Calculated properties

1. defect chalcopyrite CdGa2S4 (space group I-4), (100) surface: r²SCAN+rVV10 E_surf 0.73 J/m²
2. Ti6Al2C (space group Fm-3m), (111) surface: r2SCAN meta-GGA E_surf 2.01 J/m²
3. Zr3GeC (space group Cmcm, orthorhombic), (011) facet: r2SCAN meta-GGA E_surf 1.92 J/m²
4. Hg2CdTe2Se (space group Imm2), (100) surface: r²SCAN+rVV10 E_surf 0.31 J/m²
5. Hf2CoAs (space group P2_1/m, monoclinic), (10-1) facet: r2SCAN meta-GGA E_surf 1.67 J/m²
6. BaNbS3 (space group P63/mmc), (10-10) surface: r²SCAN+rVV10 E_surf 0.43 J/m²
7. BaAu3In3 (space group Pmmn, orthorhombic), (121) facet: r2SCAN meta-GGA E_surf 0.66 J/m²
8. Ni8Pd3As4 (space group Fm-3m, cubic), (311) facet, no spin: r2SCAN meta-GGA E_surf 1.59 J/m²
9. NiMn2S4 (space group Imma, orthorhombic), (110) facet: r2SCAN meta-GGA E_surf 0.55 J/m²
10. Mn2GaC MAX phase, (10-10) facet: r²SCAN+rVV10 E_surf 1.75 J/m²
11. calcium ferrate(IV) (space group Pnma, orthorhombic), (100) facet: r2SCAN meta-GGA E_surf 1.00 J/m²
12. Ir3InGa2 (space group P-3m1, trigonal), (0001) facet: r2SCAN meta-GGA E_surf 1.24 J/m²
13. Ca7Pb3O2 (space group Cmmm), (010) surface: r2SCAN meta-GGA E_surf 0.45 J/m²
14. ordered AgGaTe1.5S0.5 (space group C2, monoclinic), (110) facet: r²SCAN+rVV10 E_surf 0.42 J/m²
15. Mg2IrGa3 (space group P63/mmc), (10-10) surface: r2SCAN meta-GGA E_surf 0.83 J/m²
16. TlMgF3 (space group Pm-3m), (100) surface: r2SCAN meta-GGA E_surf 0.44 J/m²
17. CuAl2-type Zr2Ni, (312) facet, no spin: r2SCAN meta-GGA E_surf 1.91 J/m²
18. barium indium niobate (space group Fm-3m, cubic), (210) facet: r²SCAN+rVV10 E_surf 1.53 J/m²
19. Bi8In4CrNb3O28 (space group P1, triclinic), (-112) facet: r2SCAN meta-GGA (remark: perhaps lowered by a distortion) E_surf 0.75 J/m²
20. SrCu3Si2 (space group C2/m, monoclinic), (100) facet: r2SCAN meta-GGA E_surf 1.15 J/m²
21. indium(III) chloride (space group C2/m, monoclinic), (001) facet: r2SCAN meta-GGA E_surf 0.02 J/m²
22. BaZnIn (space group Pnma), (102) surface: r2SCAN meta-GGA E_surf 0.59 J/m²
23. Zr6FeAl2 (space group P-62m), (21-30) surface: r²SCAN+rVV10 E_surf 1.98 J/m²
24. lead bromide iodide (space group Pnma, orthorhombic), (100) facet: r²SCAN+rVV10 E_surf 0.23 J/m²